| Crystal | System | Functional | Remark | Gibbs energy of the reactant complex relative to the separated reactants (25 °C) [kJ/mol] | Gibbs energy of the first transition state relative to the separated reactants (Si-F forms, 25 °C) [kJ/mol] | Gibbs energy of the intermediate relative to the separated reactants (adduct, 25 °C) [kJ/mol] | Gibbs energy of the second transition state relative to the separated reactants (Si-N breaks, 25 °C) [kJ/mol] | Gibbs energy of the product complex relative to the separated reactants (25 °C) [kJ/mol] |
|---|---|---|---|---|---|---|---|---|
| the aqueous cleavage of the Si-N bond of Si(OH)3-NHSiH3 (a cluster model of silicon nitride) by HF | 6 further explicit waters, etchant at 1 mol/L, associative path | ωB97M-V/SMD//B3LYP-D4 | this method missed its lab check | 19.0 | 45.4 | -12.9 | -7.7 | -31.8 |